Computed values

| crystal | symmetry | theory | remark | result |
|---|---|---|---|---|
| TbCoO3 | Pnma | HSE06 hybrid DFT | 4f levels left out | calculated minimum vertical gap between the valence and conduction bands 3.18 eV |
| melilite-type Ho2Be2SiO7 | - | HSE06 hybrid DFT | 4f levels left out | calculated minimum vertical gap between the valence and conduction bands 6.92 eV |
| KBO2 | R-3c, no. 167 | HSE06 hybrid DFT | - | calculated minimum vertical gap between the valence and conduction bands 5.98 eV |
| Cs2BaP2O6 | R-3m | HSE06 hybrid DFT | - | calculated minimum vertical gap between the valence and conduction bands 6.44 eV; calculated energy gap including spin-orbit interaction 6.04 eV |